DFT results

r²SCAN run on Li4IrAuIn2 [P-6m2] (remark: doubtful) finished: density of states within about 0.2 eV of the Fermi level = 0.370 states/eV per atom
r2SCAN+rVV10 run on orthorhombic carbon ditelluride [Pbcn], P = 2 GPa finished: volume = 28.7 Å³ per atom
PBEsol+DMFT run on Sr2La2NiW2O12 [R-3m], at 5 GPa finished: largest lasting moment of a d shell in the paramagnet = 1.807 μB, largest instantaneous moment of a d shell = 1.867 μB
DD-RSH-CAM run on RbBrI6 [C2/m], on the lattice of CsBrI6 finished: computed smallest direct gap = 2.337 eV
optB88-vdW run on Mg2Zn2SSe3 [R3m] finished: hole mass (harmonic mean over directions) = 0.418 m_e
mTASK run on C32H34N2O2S2 [P-1], at 4.5 GPa (remark: doubtful) finished: hole mass (harmonic mean over directions) = 6.567 m_e
PBEsol run on orthorhombic CdTl₅Fe [Ama2] finished: density of states within about 0.4 eV of the Fermi level = 0.720 states/eV per atom, spin polarisation near the Fermi level = -42.46 %, largest spin moment on one atom = 2.706 μB
LDA run on triclinic Ga₄Na₄As₃P [P1] (remark: doubtful: the gap is so narrow that the bands may be crossed or inverted) finished: computed smallest direct gap = 0.332 eV
PBEsol run on hexagonal Ag₂Ba [P6/mmm] finished: bulk modulus = 39 GPa
AM05 run on Rb3TaTe4 [I-43m] finished: formation energy = -0.80 eV per atom
PET-OMat-S (machine-learned potential) run on rhombohedral LuNaSe₂ [R-3m] finished: elastic constant C44 = 20.73 GPa, Poisson's ratio (Hill average) = 0.236, longitudinal speed of sound in a polycrystal = 3.526 km/s, transverse speed of sound in a polycrystal = 2.072 km/s, elastic Debye temperature = 233.7 K
SevenNet-l3i5 (machine-learned potential) run on tetragonal SnCo₄Mn₃ [P4/mmm] (remark: without LO-TO splitting) finished: highest zone-center phonon frequency = 258 cm⁻¹